DFT results

optB88-vdW gives Y substituting for Pb (Y_Pb) in B1 lead monoselenide (1 in 16) (remark: doubtful: it includes the strain energy of another functional's geometry) a ΔE_sub of -2.76 eV. r²SCAN+SOC predicts that Ta substituting for Sc (Ta_Sc) in MgLaSc₂Pd₄ (R3̄m, rhombohedral) (1 in 8) (remark: doubtful: it includes the strain energy of another functional's geometry) has a ΔE_sub of 1.88 eV. r²SCAN+D3(BJ)-ATM predicts that Ga substituting for Si (Ga_Si) in magnesium metasilicate ilmenite (1 in 8) has a ΔE_sub of 5.28 eV. PBEsol gives La substituting for Y (La_Y) (site 3 of 3) in ordered Mg₀.₅Zn₁.₅Y (P3̄m1, trigonal) (1 in 12) a ΔE_sub of 0.25 eV.